Computed values

DFT-LDA predicts that YbGeP<sub>2</sub> (P3m1, no. 156) has an electronic density of states near the Fermi level (within about 0.2 eV) of 1.136 states/eV per atom and a mean Fermi speed of 1.421 10⁵ m/s.

vdW-DF-cx gives tetragonal Bi2TiAlO6 (bismuth titanium aluminum oxide) (P4/mmm, No. 123) an electronic density of states near the Fermi level (within about 0.2 eV) of 0.300 states/eV per atom.

GGA-PBEsol predicts that a free-standing 2D crystal of HfZrSn<sub>2</sub>Te<sub>8</sub> (biaxial strain ε<sub>∥</sub> = +0.75%) has an electronic density of states near the Fermi level (within about 0.2 eV) of 0.373 states/eV per atom, an E<sub>strained</sub> − E<sub>unstrained</sub> of 0.769 meV/atom and a mean in-plane 2D stress (positive = tensile) of 0.429 N/m.

GGA-PBEsol predicts that Sn3Si7 (R3m) (+3% uniaxial strain along [11-20]) has an electronic density of states near the Fermi level (within about 0.2 eV) of 0.063 states/eV per atom, an E<sub>strained</sub> − E<sub>unstrained</sub> of 6.302 meV/atom and a σ (uniaxial, tension positive) of 2.865 GPa.